Computed values

Within r2SCAN+rVV10, the Na<sub>3</sub>GeTe<sub>3</sub>(1 0 0) surface (#15) (remark: perhaps lowered by a distortion) is found to have a surface energy of 0.30 J/m². the SnGe(1 1 0) surface (#216) was studied in r2SCAN+rVV10, where its surface energy equals 0.98 J/m². Within r2SCAN meta-GGA, the (331) surface of ScNi4Au (F-43m) is found to have a surface energy of 2.14 J/m². Within r2SCAN meta-GGA, the Zr<sub>15</sub>RuO<sub>32</sub>(0 2 -1) surface (#1) (remark: may be polar) is found to have a surface energy of 1.42 J/m².